Calculated properties

When Al2Ga4P3As3 (space group P1) is calculated with PBEsol, the bulk modulus is 78 GPa. When Cs2Zn2B2AsP3O16 (space group P1) is calculated with MACE-MPA-0 (machine-learned potential), the bulk modulus is 25 GPa. When Sn3Si2GeO12 (space group P1, no. 1) is calculated with MACE-MPA-0 (machine-learned potential), the bulk modulus is 24 GPa. We ran PBEsol on Sn5SiC6 (space group P31m, no. 157) and found that its bulk modulus is 148 GPa. When ordered Sn0.875Ge0.125 (space group P-43m, no. 215) is calculated with GFN1-xTB (tight binding), the bulk modulus is 61 GPa. We ran PET-OMat-S (machine-learned potential) on Al2AsP (space group Cm) and found that its bulk modulus is 74 GPa. When lutetium yttrium oxide (Lu3YO6) (space group Pm, no. 6) is calculated with PBEsol, the bulk modulus is 159 GPa. We ran MACE-MPA-0 (machine-learned potential) on indium aluminum oxide (InAlO3) (space group Cm, no. 8) and found that its bulk modulus is 89 GPa. We ran MACE-MPA-0 (machine-learned potential) on magnesium zinc rhodium oxide (MgZnRh4O8) (space group F-43m, no. 216) and found that its bulk modulus is 161 GPa. We ran PBEsol on W2MoSi6 (space group C222) and found that its bulk modulus is 230 GPa.